First-principles data

r²SCAN+rVV10//rev-vdW-DF2 run on CH3CH2I* dissociation into CH3CHI* + H* on the Ir(111) surface at an acac coverage of 3.1 nm⁻², 1.61 nm² cell, acac: acetylacetonate (remark: the same calculation in rev-vdW-DF2 missed its lab check on clean surfaces' barriers; the layer has a lower arrangement that the search missed; the layer rearranges into a higher form than its reference, and a lower one may exist; the search may have missed a lower arrangement of the layer; it binds differently on the clean surface; the clean surface's cell may differ in width) finished: difference in gas-referenced transition-state energy between the covered and clean surfaces (covered − clean) = 2.06 eV